Computed values

According to HSE06+D3(BJ)//r2SCAN+rVV10, an adsorbed In2 cluster on otherwise adsorbate-free wurtzite ZnO(10-10) (most stable configuration found, no reaction with the surface) (remark: the same calculation in r2SCAN+rVV10 missed its lab check) has an Eb = (E_slab + n E_atom − E_cluster/slab)/n of 2.13 eV.
According to r2SCAN+rVV10, the Sb_n cluster (n = 6) adsorbed on a 1T-phase PtSe2 monolayer (most stable configuration found, no reaction with the surface) (remark: this method missed its lab check) has an Eb = (E_slab + n E_atom − E_cluster/slab)/n of 2.39 eV, a binding energy relative to separate adsorbed clusters of 4 and 2 atoms (positive if bound) of 1.33 eV and a binding energy relative to separate adsorbed clusters of 3 and 3 atoms (positive if bound) of 2.17 eV.